Calculated properties

r2SCAN ΔSCF on r2SCAN+rVV10 geometries run on Co(0001) (clean surface), surface Co atom (bonded to 9 Co, and to Cl of the adsorbate; 0.1 Å above the adsorbate-free surface's top heavy atom; one of 5 alike) beside reacted SiCl4 (split into Cl2Si (on Co) and 2 × Cl (on Co)), coverage = 1.19/nm2 (remark: its lab check passed, but had no case like this; other products may be lower; about the mean of a spin-split line) finished: Co 2p3/2 chemical shift referenced to the substrate's own Co 2p3/2 line = -0.16 eV, initial-state term of ΔE_B(Co 2p3/2) relative to the substrate line = -0.18 eV, final-state contribution to the Co 2p3/2 core-level shift relative to the substrate peak = 0.02 eV
PBEsol ΔSCF on r2SCAN+rVV10 geometries run on bare CoSi2(111), ending in a Si-Co-Si trilayer, surface Co atom (bonded to 7 Si, and to Zr of the adsorbate; 0.6 Å below the adsorbate-free surface's top heavy atom; one of 3 alike) beside intact adsorbed Zr(NMe2)4, coverage 0.91 per nm² (remark: its lab check passed, but had no case like this) finished: Co 2p3/2 chemical shift referenced to the substrate's own Co 2p3/2 line = -0.15 eV